First-principles data

With WC, we obtain for tetragonal SrZrO3 in I4/mcm (at 6 GPa) a calculated minimum direct band gap of 3.781 eV.
Calculations on ordered Ti<sub>1.5</sub>Zr<sub>0.5</sub>InC in P-3m1 (at the lattice parameters of Hf<sub>3</sub>ZrIn<sub>2</sub>C<sub>2</sub>) with MS-PBEl yield a calculated E<sub>g</sub> of 0.00 eV.